Calculated properties

c-silicon, bismuth–sulfur complex (Bi_Si–S_Si), charge 0, spin 1/2, about Cs symmetry, nucleus: Bi with 3 Si at 2.62 Å, part of the defect, 3.82 Å from the atom with the most spin; DD-PBE0 on HSE06 geometries (remark: probably depends on the cell's size; rough, as it's sensitive to the k-mesh; the isotropic part lacks core polarization); Fermi contact hyperfine coupling of ²⁰⁹Bi 460 MHz; b for ²⁰⁹Bi (A∥ = a + 2b) 0.76 MHz